Simulation summary

When the gas-phase reaction GeMe2(NMe2)2 → GeMe2(NMe2) + NMe2 is calculated with PBE0-D3(BJ), the reactant Ge-N distance to the leaving group is 1.839 angstrom, the total bond order to the leaving ligand (Wiberg-Mayer analysis) is 0.84, the relaxed bond stiffness (inverse compliance) of the bond being cleaved is 311 N/m, the atoms-in-molecules (AIM) charge on the leaving ligand in the reactant is -0.56 e and the bond snapping energy (electronic, unrelaxed fragments) is 325 kJ/mol.
We ran DD-RSH-CAM on a substitutional As impurity at the Al site in alpha-aluminum fluoride and found that its r_min(As–F), charge state q = +2 is 1.69 angstrom, its As displacement from the ideal lattice site, charge state +2 is 0.00 angstrom, its r_min(As–F), charge state q = 0 is 1.97 angstrom, its As displacement from the ideal lattice site, charge state 0 is 0.00 angstrom, its r_min(As–F), charge state q = -1 is 2.01 angstrom and its As displacement from the ideal lattice site, charge state -1 is 0.02 angstrom.
We ran rev-vdW-DF2//r²SCAN+rVV10 on the reaction Hf(acac)* + F* + Hacac(g) → Hf(acac)2* + HF(g) at a top Hf atom (originally bonded to 5 F and 1 O) on amorphous HfO2 with 6.7 F per nm² (1.19 nm² cell) (remark: not checked against measurements; a state may be metastable; crowded by its periodic images; one patch of a glass that a learned potential made; the surface is metastable, as it has a lower form) and found that its ΔE of ligand uptake is 0.04 eV.
We ran r²SCAN+rVV10 on an inhibitor layer of bis(dimethylamino)dimethylsilane (bound by SiMe2(NMe2)2 + H* → SiC4H12N* + C2H7N) on a-Al₂O₃ with an OH site density of 7.2 sites/nm² (inhibitor coverage 0.9 nm⁻² (molecules), 1.11 nm² cell) (remark: one patch of a glass that a learned potential made; the slab has a lower form) and found that its van der Waals surface coverage is 0.37, its D_max of the openings in the layer is 7.0 angstrom and its ⟨z_top⟩ of the adsorbed molecules relative to the surface is 3.7 angstrom.
We ran r²SCAN+rVV10 on a substitutional Ru impurity at the Ge site in alpha-germanium selenide [No. 62] (remark: the spin is unsure) and found that its number of unpaired electrons per defect of charge 0 is 0.0, its number of unpaired electrons per defect of charge -1 is 1 and its Ru local moment for q = -1 (PAW sphere) is 0.36 Bohr magnetons.
We ran rev-vdW-DF2 on the reaction Ti(N(CH3)2)3(Cp)* → Ti(N(CH3)2)2(Cp)* + N(CH3)2* on Al-terminated Al3Ti(110) (remark: this method puts whole depositions too far uphill) and found that its reaction energy at infinite separation of the adsorbed species is -1.54 eV.
When the initial uptake of (1-ethyl-1,4-cyclohexadiene)(ethylbenzene)ruthenium with no inhibitor on (2×1)-reconstructed Si(100) with each dimer atom capped by a single H compared with amorphous SiO₂ bearing 4.1 OH/nm² (precursor partial pressure 10 Pa) is calculated with transition-state theory on r²SCAN+rVV10 (no better than guessing on published processes) (remark: this method missed its lab check on sticking probabilities; first steps on ideal surfaces, not a film's selectivity; one patch of a glass that a learned potential made; the limits are for a further step that takes 1 s or no time; the reference surface relaxed to a lower form; the slab has a lower form; this approach missed its lab check on selectivity; uptake on H-terminated Si is rough; uptake on SiO2 is rough), the lower bound for the base-10 logarithm of the ratio of uptake rates on H-passivated Si versus SiO₂ at 150 °C is -6.7, the lower bound for the base-10 logarithm of the ratio of uptake rates on H-passivated Si versus SiO₂ at 250 °C is -6.7, the lower bound for the base-10 logarithm of the ratio of uptake rates on H-passivated Si versus SiO₂ at 350 °C is -6.2, the upper bound of log₁₀ of the uptake rate on hydrogen-terminated silicon relative to SiO₂ at 150 °C is -2.3, the upper bound of log₁₀ of the uptake rate on hydrogen-terminated silicon relative to SiO₂ at 250 °C is 0.5 and the upper bound of log₁₀ of the uptake rate on hydrogen-terminated silicon relative to SiO₂ at 350 °C is 1.4.
When an O atom (of a hydroxyl; neighbours In at 2.24 Å (which has 5 O), In at 2.29 Å (6 O), In at 2.34 Å (6 O); H at 0.974 Å; 0.97 Å from the defect) at interstitial H (charge +1; as a hydroxyl; nearest metals In at 2.6 Å, In at 2.7 Å, In at 2.8 Å, Ga at 3.0 Å and In at 3.2 Å) in non-crystalline In–Ga–Zn oxide with [In]:[Ga]:[Zn] = 10:1:1 (broadening of 1 eV, energy axis shifted so the ZnO peak matches experiment) is calculated with r²SCAN with half a core hole (remark: not checked against measurements; a learned potential made the glass), the X-ray absorption cross-section σ at O K-edge peak 1 of 2 is 1.32 Mb and the oxygen K-edge photoabsorption cross section at peak 2 of 2 is 0.91 Mb.
When H2 adsorbed on amorphous Si3N4 with 4.3 NH2 and 4.3 NH per nm², carrying the product of N-H* + WF6 → N-WF5* + HF (1.16 nm² cell) is calculated with transition-state theory on optB88-vdW//r²SCAN+rVV10 (remark: not checked against measurements; one patch of a glass that a learned potential made; the precursor's own reaction is doubtful; the slab has a lower form), the Arrhenius activation energy of molecular desorption at 250 °C is 0.02 eV, the log10(k_des/s⁻¹) for molecular desorption at 150 °C is 12.6, the log10(k_des/s⁻¹) for molecular desorption at 250 °C is 12.7, the log10(k_des/s⁻¹) for molecular desorption at 350 °C is 12.7 and the log10(k_des/s⁻¹) for molecular desorption at 450 °C is 12.7.
We ran rev-vdW-DF2 on the band of the wag of NH2 bonded to two Mo (one mode per cell) at the reacting site after the step NH3 → NH2* + H* (NH3 dissociates at a bond to H) on clean Mo(110) surface (1.1 nm² supercell) (remark: not checked against measurements; the product may have lower forms) and found that its integrated IR absorption intensity per cell, polarised along the surface normal is 0.2 km/mol.
When CuAu-type IrNb is calculated with r²SCAN + spin-orbit coupling (remark: not checked against measurements; the lattice has imaginary phonons at 295 K in one or more functionals), the total Fermi surface area, summed over both spins is 50.7 Å⁻², the Fermi velocity averaged over the Fermi surface is 7.17 ×10⁵ m/s and the electronic density of states at the Fermi energy, N(E_F) is 0.767 states/(eV atom).
We ran HSE06 on r²SCAN+rVV10 geometries on Ge-alloyed polar Pca2₁ ZrO₂ with Ge on 9.38% of cation sites (unstressed, a single quasi-random Zr₂₉Ge₃O₆₄ supercell, uniform P reversal in which polar and spacer layers trade places) (remark: the polar phase is strongly distorted) and found that its calculated energy band gap (at the transition state) is 5.70 eV.
When a Zn atom (neighbours O at 1.97, 2.00, 2.02, 2.08 and 2.10 Å; nearest metal Ga at 2.96 Å; 7.36 Å from the defect) at interstitial H (charge 0; as H on metal; nearest metals Ga at 1.8 Å, In at 2.0 Å, Zn at 2.4 Å, In at 2.5 Å and Ga at 2.8 Å) in amorphous In-Ga-Zn oxide (In:Ga:Zn = 3:2:1) is calculated with HSE06 on r²SCAN geometries (remark: a learned potential made the glass; the structure isn't a minimum in HSE06; the isotropic part lacks core polarization; this form is never the stable one in HSE06), the isotropic value of the ⁶⁷Zn hyperfine A tensor is -44.0 MHz, the ⁶⁷Zn hyperfine tensor eigenvalue closest to zero is -36.5 MHz, the ⁶⁷Zn hyperfine principal value (intermediate in magnitude) is -37.2 MHz and the principal ⁶⁷Zn HFCC (largest in magnitude) is -58.3 MHz.
When an O atom (bonded to 1 In, 1 Ga and 2 Zn at 1.89 to 2.20 Å) in non-crystalline In–Ga–Zn oxide with [In]:[Ga]:[Zn] = 2:1:3 (pristine structure from quench run 1) is calculated with LAK on r²SCAN geometries (remark: such values missed their lab check; a learned potential made the glass; the sign means little, as η is near 1), the ¹⁷O quadrupolar coupling constant C_Q is 1.36 MHz.
We ran B3LYP-D4/C-PCM on the aqueous cleavage of the Si-N bond of Si(NH2)-NH at a corner of the cage Si4(NH)6, whose other corners bear H (a cluster model of silicon nitride) by HF (3 further explicit waters, etchant at 1 mol/L, direct path with no adduct) (remark: this method missed its lab check; ωB97M-V's Si-N barriers are far below those from measured etch rates) and found that its free energy rise between the two structures that determine the ωB97M-V barrier (25 °C) is 2.0 kJ/mol.
We ran HSE06 + transition-state theory with a kT/h prefactor on a Ge3≡Ge• dangling bond near the GeO₂/Ge(001) interface (0.9 Å into the Ge from interface 1, total charge 0, reaction: Ge-H + H2O → Ge-OH + H2) (remark: one path at one site in one model; the products have a lower arrangement; not checked against measurements) and found that its log10 of the ZPE-corrected reverse rate constant in s⁻¹ at 125 °C is 3.9 and its log10 of the ZPE-corrected reverse rate constant in s⁻¹ at 400 °C is 7.8.